Crystal  Space group  Case  Functional  Remark  Formation energy [eV/atom]
Cd2Zn2SeTe3  #5  -  PET-OMAD-S+D3(BJ) (machine-learned potential)  -  -0.3
MgZnO2  P3m1  P3m1 order with 25% unlike pairs  r²SCAN  doubtful: it includes the strain energy of another functional's geometry  -2.3
In3AlO6  #148  12% unlike-species pairs, R3 ordering  r²SCAN  -  -2.2
Zn3MgSe4  #8  -  GGA-PBE  -  -0.8
Nb3TaCP3  #160  -  MACE-MPA-0 (machine-learned potential)  -  -0.6
TaMn3Na2O8  #186  -  PBE+U  -  -2.3
K2TaNbO6  Fm-3m  -  GGA-PBE  -  -2.6
ScP2  #191  -  r²SCAN  doubtful: it includes the strain energy of another functional's geometry  -0.5